Simulation summary

| formula | symmetry | system | functional | remark | apparent Hall density at T = 295 K based on the magnitude of the average R_H [×10²² cm⁻³] | Hall-effect mobility at 295 K per nm of carrier mean free path [cm²/Vs] |
|---|---|---|---|---|---|---|
| Ta₂V₃Si | P6₃/mmc, hexagonal | geometry optimized at the r²SCAN level | r²SCAN with spin–orbit coupling + Boltzmann transport with a constant mean free path | the same calculation in r2SCAN missed its lab check | 6.01 | 0.796 |
| Hf₂Pt₃ | I4/mmm, tetragonal | geometry optimized at the r²SCAN level | r²SCAN + Boltzmann transport with a constant mean free path | this method missed its lab check; the lattice has imaginary phonons at 295 K in one or more functionals | 8.72 | 0.538 |
| Ba₃Ir₄Ge₁₆ | I4/mmm, tetragonal | geometry optimized at the r²SCAN level | PBEsol + Boltzmann transport with a constant mean free path | the same calculation in r2SCAN missed its lab check | 7.56 | 0.346 |
| SrPtIn2 | Cmcm | r2SCAN structure, axes a < c < b | HSE06 + Boltzmann transport with a constant mean free path | the same calculation in r2SCAN missed its lab check | 5.41 | 0.620 |
| La₃TlC | Pm3̄m, cubic | geometry optimized at the r²SCAN level | PBEsol + Boltzmann transport with a constant mean free path | the same calculation in r2SCAN missed its lab check | 1.26 | 2.00 |
| ZrCuSiP | P4/nmm, tetragonal | geometry optimized at the r²SCAN level | PBEsol + Boltzmann transport with a constant mean free path | the same calculation in r2SCAN missed its lab check; so anisotropic that a polycrystal's value can lie far from the mean | 0.792 | 2.51 |
| La₂InSi₂ | Pbam, orthorhombic | r²SCAN geometry, c < a < b setting | r²SCAN with spin–orbit coupling + Boltzmann transport with a constant mean free path | the same calculation in r2SCAN missed its lab check; so anisotropic that a polycrystal's value can lie far from the mean | 0.509 | 3.70 |
| LaMgRh | Pnma, orthorhombic | structure optimized with r2SCAN, axes chosen so that c > a > b | HSE06 + Boltzmann transport with a constant mean free path | the same calculation in r2SCAN missed its lab check; so anisotropic that a polycrystal's value can lie far from the mean | 1.30 | 1.77 |
| Ca5Cu2Cd | I4/mcm | r2SCAN structure | r²SCAN with spin–orbit coupling + Boltzmann transport with a constant mean free path | the same calculation in r2SCAN missed its lab check | 11.5 | 0.255 |
| LiPt2 | Fd-3m | r2SCAN structure | r²SCAN + Boltzmann transport with a constant mean free path | this method missed its lab check | 3.68 | 1.35 |
| SrCu₂Si₂ | I4/mmm, tetragonal | geometry optimized at the r²SCAN level | r²SCAN with spin–orbit coupling + Boltzmann transport with a constant mean free path | the same calculation in r2SCAN missed its lab check | 18.4 | 0.271 |
| Y3Os8B6 | Fmmm | r2SCAN structure, axes a < b < c | r²SCAN with spin–orbit coupling + Boltzmann transport with a constant mean free path | the same calculation in r2SCAN missed its lab check | 3.40 | 0.845 |